Q: What does r2SCAN shifted to the HSE06 gap give for hexagonal Al12CaO19 (P63mc, No. 186)?
A: The refractive index extrapolated to infinite wavelength is 1.71, the high-frequency dielectric constant is 2.93, the real part of the complex refractive index at 589 nm is 1.73, the optical birefringence (λ → ∞) is 0.007, the Δn at 589 nm is 0.007 and the Abbe number V_d is 77.
In the lab, Al12CaO19 (P63/mmc) shows a refractive index of 1.7 (single crystal, approximate, 1-2% Nd).